First-principles data

Crystal, Symmetry, Case, Functional, Remark, Principal ²⁷Al hyperfine coupling of smallest magnitude [MHz], Intermediate-magnitude principal value of the ²⁷Al hyperfine tensor [MHz], Aluminum-27 A-tensor principal value with the largest magnitude [MHz]
wurtzite AlN, P63mc, "O–Ga defect pair (O(N)–Ga(Al)), charge 0, spin 1/2, about Cs symmetry, nucleus: Al with 4 N at 1.87 to 1.90 Å, 6.27 Å from the atom with the most spin, mean of 2 alike", hybrid DFT (HSE06), "this charge is never the stable one; rough, as it's sensitive to the k-mesh; the isotropic part lacks core polarization", 7.51, 7.82, 7.95